Computed values

According to TASK, interstitial H near the interface of amorphous Al2O3 on ZnO(11-20) (5.5 Å into ZnO from interface 1, bonded to 1 O in charge state +1 and to 3 Zn in charge state -1) (remark: one site in one model; shallow levels aren't counted) has a stable defect charge at EF − EV = 0, with EV that of ZnO of 1 e and an equilibrium charge state with EF at the conduction band edge of ZnO of -1 e.